1. L12 CrPt3 [Pm-3m]: r2SCAN rigidity modulus 91 GPa, Young's modulus 242 GPa
2. AlY₇GeSi₇O₂₈ [P1]: PBE0 mass per unit volume 4.11 g/cm^3, energy above the convex hull of competing phases 47 meV per atom
3. AlZr₂Si(111) surface [Amm2]: r2SCAN surface energy 1.79 J m-2
4. Rb₂TiI₆O₁₈ [R3̄]: r2SCAN enthalpy of formation -0.90 eV atom⁻¹
5. Nb₂Be₃N₄(0001) surface [P6₃/mmc]: r2SCAN surface energy 1.47 J m-2
6. Cu6PtO8 [Immm]: r²SCAN+U mass per unit volume 6.77 g/cm^3, energy above the convex hull of competing phases 73 meV per atom, Fermi-level density of states 0.17 per eV per atom
7. La₂O₄ [P1̄]: r2SCAN bulk modulus B 96 GPa
8. AlAgGeS₄(110) surface [I4̄], slab: large: the study of adsorption in HSE06 (starting from r²SCAN's structures) CO adsorption energy (HSE06) -0.06 eV